When a C atom (bonded to 2 C and 2 Co) of intact adsorbed dicobalt hexacarbonyl tert-butylacetylene on clean RuAl(110) (coverage 1.00 × 10¹⁴ cm⁻²) is calculated with RPBE ΔSCF on r²SCAN+rVV10 geometries (remark: not checked against measurements; at best metastable, as a reacted form is lower), the core-level C 1s binding-energy shift (relative to C bonded to 2 C and 2 Co in gaseous CCTBA, after adding the adsorbate-free surface's work function) is -1.91 eV.